According to ωB97M(2)//PBE0-D3(BJ), the gas-phase reaction GeMe3Et → GeMe2Et + Me has a bond dissociation enthalpy at 298 K of 343.6 kJ/mol. At the PBE0-D3(BJ) level, the gas-phase reaction MoCl(NMe2)4 → Mo(NMe2)4 + Cl (remark: the functionals disagree widely) shows a bond dissociation enthalpy at 298 K of 294.2 kJ/mol and a reaction entropy at 298 K and 1 bar of 116 J/(mol K). According to ωB97M(2)//PBE0-D3(BJ), the gas-phase reaction AlCl(NH2)2 → Al(NH2)2 + Cl (remark: not checked against measurements) has a bond dissociation enthalpy at 298 K of 508.3 kJ/mol. According to CCSD(T)//PBE0-D3(BJ), the gas-phase reaction GeCl(OiPr)3 → GeCl(OiPr)2 + OiPr (remark: not checked against measurements) has a bond dissociation enthalpy at 298 K of 398.3 kJ/mol. According to r2SCAN-D4//PBE0-D3(BJ), the gas-phase reaction InMe2(acac) → InMe(acac) + Me (acac: acetylacetonato) (remark: not checked against measurements) has a bond dissociation enthalpy at 298 K of 248.6 kJ/mol. At the r2SCAN-D4//PBE0-D3(BJ) level, the gas-phase reaction GeCl2(py) → GeCl2 + pyridine (py: pyridine) (remark: not checked against measurements) shows a bond dissociation enthalpy at 298 K of 99.0 kJ/mol. According to CCSD(T)//PBE0-D3(BJ), the gas-phase reaction SiMe2(NMe2)2 → SiMe2(NMe2) + NMe2 (remark: not checked against measurements) has a bond dissociation enthalpy at 298 K of 402.9 kJ/mol. At the r2SCAN-D4//PBE0-D3(BJ) level, the gas-phase reaction Ga(vinyl)3 → Ga(vinyl)2 + vinyl (remark: not checked against measurements) shows a bond dissociation enthalpy at 298 K of 331.1 kJ/mol. At the ωB97M(2)//PBE0-D3(BJ) level, the gas-phase reaction ZnMe(OMe) → ZnMe + OMe (remark: not checked against measurements) shows a bond dissociation enthalpy at 298 K of 367.3 kJ/mol. At the PBE0-D3(BJ) level, the gas-phase reaction GeCl3(dmae) → GeCl3 + dmae (dmae: 2-dimethylaminoethoxo) (remark: not checked against measurements) shows a bond dissociation enthalpy at 298 K of 338.7 kJ/mol and a reaction entropy at 298 K and 1 bar of 220 J/(mol K). According to r2SCAN-D4//PBE0-D3(BJ), the gas-phase reaction SnF2Cl2 → SnFCl2 + F has a bond dissociation enthalpy at 298 K of 443.1 kJ/mol. According to ωB97M-V//PBE0-D3(BJ), the gas-phase reaction Hf(OMe)3(OiPr) → Hf(OMe)3 + OiPr (remark: not checked against measurements) has a bond dissociation enthalpy at 298 K of 493.0 kJ/mol, a Gibbs energy of reaction at 298 K and 1 bar of 432 kJ/mol, a Gibbs energy of reaction at 500 K and 1 bar of 386 kJ/mol and a Gibbs energy of reaction at 700 K and 1 bar of 340 kJ/mol.